Computed values

compound  space group  case  theory  remark  surface energy γ [J/m^2]
tetragonal RuNbO4 (100) surface  P-421m, No. 113  7.2 Å film  MACE-MPA-0 (machine-learned potential)  -  1.01
trigonal YCu3P2 (11-20) surface  P-3m1, No. 164  7.9 Å film  LDA  doubtful: it includes the strain energy of another functional's geometry  1.19
tetragonal ZrIn2Al (100) surface  I4/mmm, No. 139  6.2 Å film  SCAN+rVV10  doubtful: it includes the strain energy of another functional's geometry  1.52
cubic HfMnIr2 (110) surface  Fm-3m, No. 225  8.9 Å film  PBEsol  -  2.18
Pt2Ag  P-3m1  (11-20) surface, 12.4 Å film  HISS  doubtful: it includes the strain energy of another functional's geometry  1.76
orthorhombic YNiAl3 (001) surface  Pnma, No. 62  5.3 Å film  HSEsol  doubtful: it includes the strain energy of another functional's geometry  1.85
cubic cobalt phosphoselenide (001) surface  P213, No. 198  8.3 Å film  PET-OMat-S (machine-learned potential)  -  0.95
tetragonal Au2AgZn (110) surface  P4/mmm, No. 123  8.5 Å film  PBEsol  -  1.08